Computed values

Calculations on Rh(acac)(cod) adsorbed on Rh(111) precovered with 3.8 NH per nm² (1.57 nm² cell, acac: acetylacetonate, cod: 1,5-cyclooctadiene) with rev-vdW-DF2 yield a d_max(Rh-C) within the adsorbate of 2.14 Å.